Relaxed structures from a DFT study of W on Ga's site in GaAl3P4 (P-43m)

They can include metastable forms and reference structures, such as a clean host or a free molecule. Learned potentials proposed many of the starting structures, and made any amorphous part.

A periodic cell (Al36Ga11P48W, atomic moments summing to 0.8 μB), relaxed in r2SCAN:
96
Lattice="5.4726 10.9453 5.4726 5.4726 5.4726 -10.9453 -5.4726 10.9453 -5.4726" pbc="T T T"
Al 2.735 10.945 -13.681
Al 0.003 13.675 -13.669
Al 2.74 16.411 -13.676
P 1.369 15.051 -12.31
Al 2.724 8.222 -10.938
Ga -0.002 10.948 -10.943
Al -2.734 13.681 -10.947
Al 2.738 13.683 -10.943
Ga -0.002 16.42 -10.945
Al 2.735 19.154 -10.945
P 4.103 9.581 -9.574
P 1.37 12.317 -9.576
P -1.369 15.05 -9.577
P 4.104 15.052 -9.576
P 1.369 17.788 -9.576
P 6.843 17.789 -9.573
P 4.104 20.523 -9.577
Al 2.732 5.481 -8.202
Al -0.001 8.209 -8.207
Al 5.468 8.217 -8.197
Al 2.735 10.944 -8.209
Al -2.731 10.956 -8.214
Al 0.002 13.683 -8.21
Al 5.472 13.683 -8.209
Al 2.736 16.417 -8.209
Al 5.471 19.154 -8.208
Al 2.734 21.885 -8.208
P 4.099 6.846 -6.841
P 1.368 9.577 -6.842
P 6.843 9.581 -6.84
P -1.369 12.319 -6.845
P 4.1 12.318 -6.845
P 1.37 15.05 -6.842
P 6.838 15.05 -6.84
P 4.1 17.79 -6.843
P 9.581 17.788 -6.833
P 1.367 20.522 -6.839
P 6.836 20.526 -6.843
P 4.098 23.256 -6.842
Ga 0.004 5.473 -5.474
Al -2.72 8.198 -5.468
Al 2.733 8.209 -5.47
Ga 0 10.947 -5.474
Ga 5.467 10.945 -5.473
Al -2.722 13.693 -5.473
Al 2.737 13.682 -5.472
Al 8.194 13.668 -5.472
Ga 0.001 16.42 -5.475
Ga 5.471 16.42 -5.471
Al 2.735 19.155 -5.47
P 1.369 6.843 -4.101
P -1.365 9.579 -4.102
P 4.102 9.575 -4.104
P -4.111 12.316 -4.112
P 1.37 12.316 -4.103
P 6.834 12.306 -4.099
P 4.104 15.049 -4.105
P 9.581 15.05 -4.11
P -1.363 15.057 -4.1
P 1.373 17.783 -4.105
P 6.84 17.789 -4.101
P 4.102 20.523 -4.102
Al 0.008 2.746 -2.745
Al 2.737 5.472 -2.736
Al 0.001 8.211 -2.734
Al 5.473 8.209 -2.736
Al 2.736 10.943 -2.737
Al 0.002 13.683 -2.736
Al 5.471 13.681 -2.737
Al 2.737 16.413 -2.735
Al -0.003 19.146 -2.746
P 1.372 4.107 -1.37
P -1.371 6.845 -1.371
P 4.102 6.846 -1.372
P 1.369 9.579 -1.368
P -1.372 12.32 -1.373
P 4.1 12.316 -1.371
P 6.842 15.047 -1.37
P 1.369 15.05 -1.366
P -1.373 17.789 -1.372
P 4.107 17.781 -1.374
P 1.37 20.521 -1.359
Ga 0 5.474 0
Al 2.736 8.209 0
Ga -0.001 10.947 0
Ga 5.472 10.948 0
Al 2.736 13.68 0.002
Ga -0.001 16.421 0.001
P 1.369 6.844 1.37
P 4.104 9.578 1.366
P 6.843 12.317 1.367
P 4.103 15.051 1.367
P 1.371 17.789 1.373
Al 2.737 5.474 2.737
Al 2.731 10.934 2.732
W 5.472 10.942 5.47

A periodic cell (Al36Ga11P48W, charge +2, atomic moments summing to 0.8 μB), relaxed in r2SCAN:
96
Lattice="5.4726 10.9453 5.4726 5.4726 5.4726 -10.9453 -5.4726 10.9453 -5.4726" pbc="T T T"
Al 0.051 13.652 -13.64
P 1.37 15.059 -12.297
Al -2.722 13.693 -10.952
Al 2.703 8.247 -10.893
Ga 0.003 10.956 -10.935
Al 2.747 13.683 -10.932
Ga 0 16.421 -10.923
Al 2.732 19.152 -10.937
P 4.108 9.596 -9.577
P 1.371 12.321 -9.573
P -1.372 15.052 -9.572
P 4.1 15.061 -9.571
P 1.369 17.789 -9.572
P 4.102 20.524 -9.578
Al 2.707 5.526 -8.177
Al -0.006 8.221 -8.195
Al 5.427 8.249 -8.168
Al -2.705 10.999 -8.239
Al 2.734 10.958 -8.2
Al 0.01 13.694 -8.211
Al 5.463 13.684 -8.219
Al 2.729 16.419 -8.203
Al 5.462 19.152 -8.208
Al 2.734 21.883 -8.215
P 4.104 6.843 -6.828
P 1.374 9.579 -6.844
P 6.848 9.576 -6.84
P -1.356 12.316 -6.842
P 4.105 12.325 -6.844
P 1.371 15.05 -6.836
P 6.823 15.064 -6.841
P 4.094 17.796 -6.842
P 1.366 20.526 -6.844
P 6.84 20.516 -6.844
P 4.099 23.258 -6.85
Ga 0.011 5.483 -5.47
Al 2.734 8.221 -5.462
W -5.466 10.936 -5.466
Ga 0.023 10.95 -5.473
Ga 5.463 10.947 -5.479
Al -2.695 13.722 -5.518
Al 2.737 13.682 -5.471
Al 8.169 13.655 -5.523
Ga -0.005 16.419 -5.483
Ga 5.449 16.427 -5.472
Al 2.72 19.153 -5.478
Al -2.694 8.179 -5.421
P 1.372 6.849 -4.102
P -1.351 9.587 -4.104
P 4.111 9.577 -4.104
P -4.14 12.335 -4.141
P 1.374 12.317 -4.103
P 6.848 12.316 -4.109
P -1.367 15.05 -4.097
P 9.602 15.044 -4.125
P 4.102 15.054 -4.107
P 1.364 17.788 -4.097
P 6.827 17.791 -4.101
P 4.086 20.518 -4.1
Al 0.053 2.774 -2.771
Al 5.466 13.68 -2.752
Al -0.051 19.127 -2.776
Al -2.722 5.47 -2.722
Al 2.745 5.486 -2.739
Al 0.013 8.211 -2.726
Al 5.474 8.21 -2.737
Al -2.708 10.905 -2.708
Al 2.743 10.946 -2.744
Al 0.009 13.679 -2.741
Al 2.731 16.411 -2.738
P 1.37 4.122 -1.366
P -1.369 6.854 -1.369
P 4.102 6.852 -1.368
P 1.375 9.588 -1.373
P -1.378 12.328 -1.378
P 4.103 12.322 -1.379
P 6.845 15.045 -1.386
P 1.367 15.051 -1.371
P -1.373 17.777 -1.374
P 4.096 17.786 -1.374
P 1.347 20.516 -1.342
Ga 0.003 5.496 0.001
Al 2.727 8.211 -0.011
Ga -0.002 10.935 -0.002
Ga 5.473 10.954 -0.024
Al 2.737 13.679 -0.011
Ga -0.002 16.405 -0.001
P 4.105 9.591 1.35
P 1.371 6.853 1.37
P 1.377 12.325 1.377
P 6.844 12.318 1.353
P 4.101 15.042 1.367
P 1.372 17.773 1.372
Al 2.723 5.468 2.724
Al 2.708 10.903 2.707
P 4.147 12.318 4.147

A periodic cell (Al18Ga5P24W, charge +3), relaxed in HSE06 with forces of up to 0.22 eV/Å left:
48
Lattice="-5.4726 -5.4726 5.4726 -5.4726 5.4726 5.4726 -5.4726 0 -10.9453" pbc="T T T"
P -6.837 1.371 -6.819
W -10.947 -5.446 -5.464
Al -8.153 -2.692 -5.536
Ga -5.471 -0.006 -5.432
Al -8.167 2.71 -5.397
P -12.262 4.148 -4.15
P -9.61 -4.126 -4.135
P -6.848 -1.388 -4.089
P -9.572 1.354 -4.11
Al -2.785 -0.064 -2.784
Al -11.006 -2.69 -2.689
Al -8.198 -0.008 -2.731
Al -10.852 2.708 -2.698
Al -5.483 2.721 -2.73
P -6.844 -4.095 -1.392
P -9.55 -1.392 -1.383
P -4.127 -1.357 -1.364
P -12.295 1.375 -1.381
P -6.851 1.366 -1.37
P -9.577 4.127 -1.35
Al -8.205 -2.759 -0.002
Ga -10.9 -0.004 -0.016
Ga -5.513 -0.008 0.002
Al -8.209 2.725 -0.004
P -6.838 4.125 1.34
P -9.571 -4.092 1.382
P -12.282 -1.355 1.352
P -6.863 -1.387 1.38
P -9.563 1.365 1.363
P -4.127 1.373 1.371
Al -5.413 -2.693 2.683
Al -8.218 -0.008 2.728
Al -10.934 2.72 2.721
Al -5.559 2.711 2.689
Al -13.627 -0.066 2.771
Al -2.772 0.08 2.773
P -6.805 -4.133 4.137
P -9.57 -1.389 4.085
P -4.093 -1.363 4.091
P -6.839 1.355 4.1
P -4.165 4.158 4.154
Ga -10.941 -0.004 5.427
Al -8.246 2.707 5.388
Al -8.263 -2.692 5.532
Ga -5.468 0.011 5.466
P -6.847 -1.356 6.843
P -9.577 1.371 6.82
Al -8.169 0.076 8.163

A periodic cell (Al18Ga5P24W, charge +2, net moment 1 μB), relaxed in HSE06 with forces of up to 0.18 eV/Å left:
48
Lattice="-5.4726 -5.4726 5.4726 -5.4726 5.4726 5.4726 -5.4726 0 -10.9453" pbc="T T T"
Al -8.216 0.05 -8.201
P -6.829 1.363 -6.833
Al -8.155 -2.705 -5.532
Ga -5.452 -0.002 -5.454
Al -8.171 2.715 -5.428
P -9.6 -4.089 -4.151
P -6.837 -1.375 -4.112
P -9.563 1.355 -4.113
Al -2.755 -0.047 -2.763
Al -10.982 -2.707 -2.707
Al -8.194 -0.008 -2.742
Al -10.875 2.716 -2.72
Al -5.466 2.728 -2.735
P -6.848 -4.096 -1.402
P -9.556 -1.382 -1.386
P -4.118 -1.366 -1.375
P -12.291 1.366 -1.387
P -6.842 1.368 -1.381
P -9.565 4.113 -1.364
Al -8.202 -2.749 -0.011
Ga -10.911 -0.006 -0.014
Ga -5.493 -0.003 -0.01
Al -8.2 2.728 -0.009
P -6.836 4.118 1.343
P -9.554 -4.096 1.379
P -12.286 -1.366 1.357
P -6.844 -1.383 1.362
P -9.563 1.367 1.357
P -4.113 1.368 1.365
Al -5.424 -2.709 2.687
Al -13.651 -0.046 2.742
Al -8.207 -0.007 2.717
Al -10.937 2.728 2.711
Al -5.529 2.717 2.696
P -6.804 -4.092 4.133
P -9.564 -1.375 4.087
P -4.083 -1.365 4.08
P -6.839 1.355 4.091
P -4.149 4.097 4.144
Ga -10.947 -0.003 5.429
Al -8.233 2.711 5.407
W -5.469 -5.457 5.468
Al -8.247 -2.704 5.509
Ga -5.464 0.007 5.46
P -6.846 -1.36 6.843
P -9.576 1.36 6.817
P -6.793 4.093 6.787
Al -8.187 0.048 8.18

A periodic cell (Al18Ga5P24W, charge +1, net moment 2 μB), relaxed in HSE06 with forces of up to 0.10 eV/Å left:
48
Lattice="-5.4726 -5.4726 5.4726 -5.4726 5.4726 5.4726 -5.4726 0 -10.9453" pbc="T T T"
P -6.84 1.372 -6.836
Al -8.185 -2.715 -5.502
Ga -5.465 0.001 -5.466
Al -8.194 2.727 -5.446
P -9.577 -4.099 -4.109
P -6.841 -1.371 -4.107
P -9.572 1.363 -4.106
Al -2.751 -0.023 -2.755
Al -10.969 -2.715 -2.722
Al -8.205 -0.005 -2.739
Al -10.91 2.727 -2.725
Al -5.469 2.731 -2.736
P -6.848 -4.1 -1.379
P -9.571 -1.374 -1.375
P -4.112 -1.369 -1.375
P -12.303 1.373 -1.373
P -6.845 1.37 -1.379
P -9.57 4.107 -1.364
Al -8.207 -2.74 -0.003
Ga -10.929 0 0
Ga -5.484 0 -0.009
Al -8.207 2.729 -0.003
P -9.567 -4.1 1.371
P -12.301 -1.368 1.367
P -6.843 -1.373 1.367
P -9.57 1.37 1.372
P -4.113 1.373 1.367
P -6.843 4.109 1.357
Al -5.447 -2.716 2.715
Al -13.663 -0.024 2.746
Al -8.209 -0.005 2.732
Al -2.75 0.032 2.748
Al -10.947 2.731 2.728
Al -5.505 2.728 2.718
P -6.839 -4.101 4.104
P -9.573 -1.372 4.099
P -4.098 -1.361 4.097
P -6.842 1.363 4.099
Al -8.222 2.725 5.44
W -5.474 -5.464 5.474
Al -8.228 -2.715 5.495
Ga -10.948 0.001 5.457
Ga -5.471 0.006 5.468
P -6.844 -1.359 6.842
P -9.576 1.371 6.833
P -6.84 4.105 6.837
Al -8.193 0.032 8.192
P -9.582 -1.363 9.579

A periodic cell (Al18Ga5P24W, net moment 1 μB), relaxed in HSE06:
48
Lattice="-5.4726 -5.4726 5.4726 -5.4726 5.4726 5.4726 -5.4726 0 -10.9453" pbc="T T T"
P -6.828 1.367 -6.845
Al -8.193 -2.72 -5.481
Ga -5.455 0.004 -5.479
Al -8.2 2.725 -5.476
P -9.578 -4.099 -4.121
P -6.832 -1.357 -4.112
P -9.571 1.365 -4.105
Al -10.945 -2.726 -2.735
Al -5.477 -2.734 -2.743
Al -8.209 -0.002 -2.74
Al -2.736 -0.006 -2.735
Al -10.938 2.729 -2.734
P -6.854 -4.099 -1.379
P -9.577 -1.364 -1.366
P -4.102 -1.379 -1.376
P -12.309 1.368 -1.368
P -6.842 1.374 -1.38
P -9.567 4.101 -1.376
Al -8.207 -2.732 -0.003
Ga -10.942 0.003 0.007
Ga -5.47 0.003 -0.016
W 0 0 -0.002
Al -8.206 2.737 -0.003
P -9.563 -4.099 1.371
P -12.311 -1.377 1.368
P -6.836 -1.362 1.358
P -9.571 1.375 1.373
P -4.107 1.369 1.363
P -6.847 4.104 1.37
Al -10.938 -2.733 2.736
Al -5.47 -2.725 2.727
Al -13.68 -0.007 2.728
Al -8.206 -0.001 2.733
Al -2.736 0.013 2.737
Al -5.479 2.729 2.729
P -6.837 -4.099 4.115
P -9.581 -1.357 4.105
P -4.097 -1.363 4.096
P -6.845 1.365 4.1
P -4.107 4.101 4.106
Al -8.223 -2.722 5.475
Ga -10.96 0.004 5.469
Ga -5.471 0.001 5.469
Al -8.216 2.725 5.472
P -6.846 -1.362 6.842
P -9.588 1.365 6.841
P -6.838 4.1 6.835
Al -8.205 0.014 8.202

A periodic cell (Al18Ga5P24W, charge -1), relaxed in HSE06 with forces of up to 0.10 eV/Å left:
48
Lattice="-5.4726 -5.4726 5.4726 -5.4726 5.4726 5.4726 -5.4726 0 -10.9453" pbc="T T T"
P -6.85 1.36 -6.86
Al -8.221 -2.745 -5.475
Ga -5.474 -0.006 -5.503
Al -8.224 2.726 -5.503
P -9.596 -4.123 -4.131
P -6.843 -1.368 -4.123
P -9.585 1.362 -4.112
P -4.109 1.358 -4.122
Al -10.941 -2.748 -2.755
Al -8.223 -0.01 -2.753
Al -10.976 2.727 -2.751
Al -5.49 -2.74 -2.741
Al -2.739 0.007 -2.739
Al -5.476 2.731 -2.75
P -6.86 -4.114 -1.373
P -9.593 -1.368 -1.37
P -4.101 -1.392 -1.388
P -12.321 1.356 -1.369
P -6.853 1.366 -1.389
P -9.578 4.084 -1.387
Al -8.219 -2.737 -0.009
Ga -10.964 -0.01 0.008
Ga -5.471 -0.01 -0.03
Al -8.219 2.73 -0.007
P -12.333 -1.39 1.371
P -6.844 -1.367 1.351
P -1.379 -1.364 1.356
P -9.585 1.365 1.373
P -4.117 1.355 1.351
P -6.86 4.086 1.372
Al -5.498 -2.747 2.737
Al -13.701 0.004 2.721
Al -8.214 -0.011 2.735
Al -2.753 -0.019 2.728
Al -5.463 2.726 2.733
P -6.841 -4.125 4.114
P -9.596 -1.367 4.105
P -4.12 -1.378 4.099
P -6.854 1.363 4.095
P -4.115 4.11 4.098
Al -8.216 -2.745 5.455
Ga -10.967 -0.005 5.481
Ga -5.483 -0.009 5.463
Al -8.215 2.722 5.489
W -5.481 5.457 5.466
P -6.846 -1.378 6.827
P -9.593 1.357 6.844
Al -8.211 -0.017 8.198

A periodic cell (Al18Ga5P24W, charge -3, net moment 2 μB), relaxed in HSE06:
48
Lattice="-5.4726 -5.4726 5.4726 -5.4726 5.4726 5.4726 -5.4726 0 -10.9453" pbc="T T T"
P -6.856 1.367 -6.85
Al -8.231 -2.794 -5.472
Ga -5.478 0.009 -5.489
Al -8.218 2.775 -5.511
P -9.546 -4.159 -4.09
P -12.293 -1.392 -4.122
P -6.852 -1.364 -4.125
P -9.574 1.402 -4.115
Al -10.926 -2.794 -2.77
Al -13.652 -0.003 -2.751
Al -8.219 0.011 -2.759
Al -10.967 2.765 -2.751
Al -5.487 -2.713 -2.741
Al -2.745 -0.002 -2.748
P -6.831 -4.093 -1.353
P -9.578 -1.365 -1.383
P -4.11 -1.368 -1.379
P -15.005 -1.306 -1.403
P -12.3 1.358 -1.378
P -6.845 1.38 -1.385
P -9.568 4.106 -1.371
Al -8.204 -2.702 -0.002
Ga -10.938 -0.005 -0.002
Ga -5.473 0 -0.006
Al -8.209 2.752 -0.003
P -9.581 -4.093 1.348
P -12.305 -1.367 1.376
P -6.828 -1.362 1.375
P -1.42 -1.34 1.419
P -9.571 1.376 1.378
P -4.117 1.37 1.376
P -6.849 4.105 1.365
Al -10.931 -2.712 2.731
Al -13.669 0.006 2.742
Al -8.191 0.008 2.749
Al -2.758 0.006 2.742
Al -5.474 -2.787 2.758
Al -5.441 2.782 2.759
P -6.871 -4.141 4.066
P -9.563 -1.364 4.111
P -4.111 -1.391 4.109
P -6.842 1.404 4.11
Al -8.183 -2.784 5.46
Ga -10.939 -0.003 5.478
Ga -5.47 -0.002 5.466
Al -8.205 2.767 5.505
W -5.499 5.448 5.479
P -9.563 1.354 6.844

A periodic cell (Al18Ga5P24W, charge -3, net moment 4 μB), relaxed in HSE06:
48
Lattice="-5.4726 -5.4726 5.4726 -5.4726 5.4726 5.4726 -5.4726 0 -10.9453" pbc="T T T"
P -6.84 1.36 -6.855
P -9.568 -1.368 -6.848
Al -8.215 -2.75 -5.459
Ga -5.46 0.028 -5.491
Al -8.216 2.738 -5.495
P -9.55 -4.069 -4.078
P -6.827 -1.348 -4.11
P -9.582 1.375 -4.113
P -12.339 4.058 -4.059
Al -10.934 -2.749 -2.75
Al -5.483 -2.736 -2.74
Al -8.216 0.025 -2.747
Al -2.699 0.008 -2.709
Al -10.955 2.731 -2.735
P -6.84 -4.096 -1.357
P -9.575 -1.354 -1.362
P -4.088 -1.38 -1.38
P -12.32 1.354 -1.357
P -6.843 1.38 -1.379
P -9.563 4.104 -1.376
Al -8.213 -2.729 -0.003
Ga -10.954 0.011 0.012
Ga -5.458 -0.008 -0.024
W -0.016 -0.008 -0.005
Al -8.213 2.732 -0.008
P -4.1 1.358 1.347
P -9.572 -4.101 1.367
P -12.323 -1.372 1.375
P -6.834 -1.351 1.354
P -9.576 1.376 1.375
P -6.848 4.098 1.37
Al -10.948 -2.735 2.725
Al -5.476 -2.728 2.738
Al -13.697 0.037 2.717
Al -8.195 -0.001 2.744
Al -2.723 -0.021 2.703
Al -5.454 2.754 2.742
P -6.866 -4.053 4.058
P -9.589 -1.352 4.101
P -6.836 1.374 4.103
P -4.071 4.065 4.071
Al -8.195 -2.733 5.449
Ga -10.952 0.002 5.485
Ga -5.477 -0.031 5.461
Al -8.19 2.753 5.492
P -6.848 -1.367 6.841
P -9.576 1.358 6.846
Al -8.228 -0.023 8.228

A periodic cell (Al18Ga5P24W, charge -2, net moment 1 μB), relaxed in HSE06:
48
Lattice="-5.4726 -5.4726 5.4726 -5.4726 5.4726 5.4726 -5.4726 0 -10.9453" pbc="T T T"
P -6.846 1.355 -6.867
Al -8.241 -2.77 -5.475
Ga -5.472 -0.004 -5.503
Al -8.217 2.727 -5.517
P -9.602 -4.148 -4.152
P -6.853 -1.367 -4.136
P -9.58 1.37 -4.115
Al -10.94 -2.775 -2.788
Al -8.225 -0.008 -2.755
Al -10.983 2.729 -2.758
Al -5.499 -2.727 -2.744
Al -2.741 0.019 -2.726
P -6.861 -4.105 -1.37
P -9.601 -1.375 -1.384
P -4.108 -1.391 -1.384
P -12.312 1.355 -1.364
P -6.852 1.374 -1.395
P -9.576 4.088 -1.397
Al -8.217 -2.716 -0.009
Ga -10.952 -0.011 0.007
Ga -5.48 -0.01 -0.025
Al -8.219 2.739 -0.011
P -9.577 -4.105 1.348
P -12.328 -1.389 1.367
P -6.831 -1.376 1.365
P -1.409 -1.361 1.374
P -9.583 1.374 1.378
P -4.128 1.359 1.351
P -6.867 4.089 1.377
Al -10.94 -2.727 2.723
Al -13.698 0.018 2.707
Al -8.21 -0.011 2.736
Al -2.757 -0.006 2.719
Al -5.457 2.735 2.744
Al -5.494 -2.775 2.772
P -6.838 -4.145 4.132
P -9.585 -1.367 4.114
P -4.118 -1.371 4.103
P -6.862 1.372 4.098
Al -8.198 -2.767 5.455
Ga -10.968 -0.007 5.481
Ga -5.485 -0.008 5.462
Al -8.224 2.725 5.501
W -5.489 5.412 5.467
P -6.847 -1.372 6.826
P -9.597 1.351 6.849
Al -8.208 -0.005 8.208
P -9.559 -1.353 9.558

A periodic cell (Al18Ga5P24W, charge -2, net moment 5 μB), relaxed in HSE06:
48
Lattice="-5.4726 -5.4726 5.4726 -5.4726 5.4726 5.4726 -5.4726 0 -10.9453" pbc="T T T"
P -6.843 1.35 -6.861
Al -8.238 -2.753 -5.471
Ga -5.471 0 -5.501
Al -8.228 2.729 -5.509
P -9.556 -4.071 -4.078
P -6.837 -1.366 -4.124
P -9.588 1.366 -4.116
P -4.112 1.362 -4.119
Al -10.948 -2.753 -2.763
Al -8.23 -0.01 -2.76
Al -10.981 2.726 -2.753
Al -5.481 2.735 -2.751
Al -5.487 -2.738 -2.74
Al -2.722 0.012 -2.726
P -6.855 -4.111 -1.37
P -9.595 -1.364 -1.366
P -4.101 -1.384 -1.384
P -12.329 1.349 -1.357
P -6.857 1.362 -1.39
P -9.582 4.085 -1.388
Al -8.218 -2.731 -0.007
Ga -10.966 -0.009 0.007
Ga -5.471 -0.007 -0.027
Al -8.22 2.731 -0.009
P -6.841 -1.362 1.348
P -4.111 1.351 1.341
P -12.336 -1.383 1.366
P -9.582 1.362 1.372
P -6.857 4.086 1.369
Al -5.489 -2.752 2.743
Al -13.716 0.012 2.708
Al -8.209 -0.01 2.742
Al -2.734 -0.024 2.706
Al -5.459 2.727 2.736
P -6.881 -4.07 4.058
P -9.601 -1.367 4.104
P -4.112 -1.373 4.093
P -6.851 1.366 4.1
P -4.077 4.053 4.056
Al -8.199 -2.754 5.452
Ga -10.966 -0.002 5.481
Ga -5.482 -0.026 5.463
Al -8.211 2.728 5.492
W -5.486 5.454 5.465
P -6.852 -1.371 6.833
P -9.596 1.348 6.844
P -6.89 4.051 6.873
Al -8.231 -0.024 8.221

A periodic cell (Al18Ga5P24W, charge -1, net moment 2 μB), relaxed in HSE06:
48
Lattice="-5.4726 -5.4726 5.4726 -5.4726 5.4726 5.4726 -5.4726 0 -10.9453" pbc="T T T"
P -6.825 1.359 -6.86
P -9.571 -1.361 -6.841
Al -8.2 -2.745 -5.482
Ga -5.454 0.008 -5.488
Al -8.19 2.733 -5.502
P -9.56 -4.116 -4.137
P -6.838 -1.353 -4.126
P -9.566 1.378 -4.115
Al -10.936 -2.755 -2.773
Al -10.953 2.74 -2.75
Al -5.488 -2.723 -2.743
Al -13.668 0.008 -2.732
Al -8.211 0.006 -2.749
Al -2.738 0.008 -2.719
P -6.855 -4.095 -1.373
P -15.01 -1.355 -1.383
P -9.582 -1.369 -1.384
P -4.11 -1.379 -1.372
P -12.292 1.364 -1.367
P -6.841 1.384 -1.385
P -9.563 4.103 -1.387
Al -8.205 -2.712 -0.003
Ga -10.931 0 0.003
Ga -5.479 0.002 -0.01
Al -8.207 2.744 -0.004
P -9.559 -4.094 1.363
P -12.304 -1.379 1.364
P -6.827 -1.368 1.376
P -1.411 -1.364 1.383
P -9.572 1.384 1.378
P -4.123 1.369 1.364
P -6.854 4.103 1.38
Al -10.927 -2.724 2.733
Al -13.677 0.007 2.712
Al -8.203 0.004 2.741
Al -2.748 0.009 2.727
Al -5.464 2.744 2.748
Al -5.475 -2.756 2.766
P -6.851 -4.116 4.128
P -9.577 -1.354 4.117
P -6.853 1.379 4.11
Al -8.213 -2.744 5.473
Ga -10.961 0.005 5.479
Ga -5.472 -0.004 5.468
Al -8.229 2.731 5.497
W -5.476 5.441 5.475
P -6.843 -1.36 6.834
P -9.591 1.354 6.854

A periodic cell (Al18Ga5P24W, charge -1, net moment 4 μB), relaxed in HSE06 with forces of up to 0.12 eV/Å left:
48
Lattice="-5.4726 -5.4726 5.4726 -5.4726 5.4726 5.4726 -5.4726 0 -10.9453" pbc="T T T"
P -6.898 -1.355 -9.514
P -6.86 1.37 -6.844
Al -8.211 -2.769 -5.475
Ga -5.481 0.005 -5.498
Al -8.213 2.77 -5.489
P -6.848 -1.366 -4.124
P -9.574 1.389 -4.112
P -9.512 -4.12 -4.042
Al -13.642 -0.003 -2.765
Al -8.213 0.007 -2.754
Al -2.764 0 -2.771
Al -10.94 -2.764 -2.747
Al -5.491 -2.728 -2.735
Al -10.951 2.761 -2.743
P -9.58 -1.364 -1.383
P -4.109 -1.368 -1.382
P -12.29 1.359 -1.373
P -6.842 1.382 -1.39
P -9.565 4.101 -1.369
P -6.825 -4.097 -1.338
Al -8.206 -2.716 -0.002
Ga -10.933 0 0.008
Ga -5.479 0.003 -0.014
W -0.004 0.001 0.003
Al -8.208 2.733 -0.003
P -9.59 -4.097 1.332
P -12.305 -1.368 1.376
P -6.831 -1.362 1.375
P -9.573 1.381 1.385
P -4.123 1.364 1.368
P -6.851 4.1 1.362
Al -5.472 -2.764 2.738
Al -10.926 -2.728 2.727
Al -8.2 0.006 2.746
Al -5.465 2.764 2.74
Al -13.65 0 2.764
Al -2.773 -0.003 2.758
P -6.898 -4.121 4.032
P -9.566 -1.368 4.115
P -4.119 -1.389 4.119
P -6.843 1.39 4.106
Al -8.201 -2.768 5.465
Ga -10.935 0.001 5.488
Ga -5.472 -0.002 5.468
Al -8.205 2.767 5.484
P -6.822 -1.387 6.82
P -9.557 1.366 6.836
P -9.523 -1.344 9.514

A periodic cell (Al18Ga5P24W, charge +3), relaxed in DD-RSH-CAM:
48
Lattice="-5.4726 -5.4726 5.4726 -5.4726 5.4726 5.4726 -5.4726 0 -10.9453" pbc="T T T"
P -6.797 -1.326 -9.617
Al -8.25 0.08 -8.166
P -6.843 1.379 -6.825
Al -8.149 -2.689 -5.535
Ga -5.471 -0.006 -5.442
Al -8.169 2.709 -5.394
P -9.606 -4.122 -4.132
P -6.844 -1.386 -4.089
P -9.567 1.355 -4.102
Al -2.79 -0.062 -2.783
Al -11.002 -2.688 -2.686
Al -8.195 -0.011 -2.73
Al -10.855 2.707 -2.698
Al -5.479 2.72 -2.73
P -6.842 -4.091 -1.389
P -9.547 -1.39 -1.382
P -4.125 -1.363 -1.368
P -12.298 1.378 -1.382
P -6.852 1.369 -1.374
P -9.57 4.119 -1.356
Al -8.208 -2.762 -0.003
Ga -10.903 -0.005 -0.011
Ga -5.51 -0.005 0.001
Al -8.205 2.723 -0.003
P -6.844 4.121 1.349
P -9.572 -4.092 1.382
P -12.289 -1.361 1.361
P -6.866 -1.391 1.374
P -9.56 1.37 1.366
P -4.121 1.378 1.376
Al -5.414 -2.689 2.68
Al -8.219 -0.011 2.721
Al -10.937 2.719 2.72
Al -5.561 2.708 2.689
Al -13.625 -0.062 2.776
P -6.809 -4.127 4.131
P -9.569 -1.387 4.081
P -4.093 -1.369 4.093
P -6.847 1.354 4.094
Ga -10.942 -0.007 5.433
Al -8.245 2.706 5.389
W -5.474 -5.449 5.475
Al -8.266 -2.689 5.529
Ga -5.47 0.014 5.467
P -6.848 -1.363 6.845
P -9.574 1.376 6.824
Al -8.164 0.08 8.158
P -9.628 -1.319 9.615

A periodic cell (Al18Ga5P24W, charge +2, net moment 1 μB), relaxed in DD-RSH-CAM:
48
Lattice="-5.4726 -5.4726 5.4726 -5.4726 5.4726 5.4726 -5.4726 0 -10.9453" pbc="T T T"
Al -8.221 0.052 -8.194
P -6.83 1.369 -6.839
Al -8.153 -2.701 -5.529
Ga -5.454 -0.003 -5.457
Al -8.171 2.711 -5.427
P -9.593 -4.087 -4.147
P -6.836 -1.376 -4.105
P -9.559 1.356 -4.106
Al -2.758 -0.046 -2.768
Al -10.976 -2.704 -2.706
Al -8.191 -0.008 -2.738
Al -10.877 2.713 -2.717
Al -5.469 2.727 -2.735
P -6.847 -4.091 -1.403
P -9.549 -1.383 -1.384
P -4.112 -1.371 -1.38
P -12.299 1.37 -1.389
P -6.842 1.371 -1.38
P -9.563 4.111 -1.371
Al -8.201 -2.751 -0.01
Ga -10.911 -0.004 -0.014
Ga -5.489 -0.004 -0.009
Al -8.201 2.73 -0.011
P -6.84 4.112 1.348
P -9.557 -4.091 1.38
P -12.29 -1.369 1.357
P -6.851 -1.382 1.362
P -9.559 1.372 1.358
P -4.107 1.372 1.368
Al -5.428 -2.707 2.683
Al -13.645 -0.047 2.745
Al -8.212 -0.009 2.715
Al -10.935 2.727 2.711
Al -5.527 2.716 2.696
P -6.811 -4.089 4.128
P -9.566 -1.377 4.082
P -4.085 -1.373 4.079
P -6.844 1.356 4.084
P -4.138 4.093 4.137
Ga -10.948 -0.004 5.432
Al -8.233 2.708 5.407
W -5.469 -5.461 5.469
Al -8.25 -2.701 5.507
Ga -5.464 0.01 5.46
P -6.846 -1.368 6.844
P -9.575 1.365 6.821
P -6.802 4.088 6.796
Al -8.183 0.05 8.173
